{"formula": "LiScNi2H6", "sg": "Fm-3m", "xc": "PET-OMat, Reuss's bound at 300 K (on a structure that the potential relaxed and DFT didn't)", "KR (300 K, MLIP) [GPa]": 101}
{"formula": "Y₃Au₃Sb₄", "sg": "I-43d", "xc": "a learned potential, Reuss's bound at 300 K, on a structure that the potential relaxed and DFT didn't", "KR (300 K, MLIP) [GPa]": 92.1}
{"formula": "TaOsSb", "sg": "F-43m", "xc": "PET-OMAD, Reuss's bound at 300 K (on a structure that the potential relaxed and DFT didn't)", "KR (300 K, MLIP) [GPa]": 187}
{"formula": "TcSiP", "sg": "C2/m", "xc": "PET-OMAD, Reuss's bound at 300 K (on a structure that the potential relaxed and DFT didn't)", "KR (300 K, MLIP) [GPa]": 172}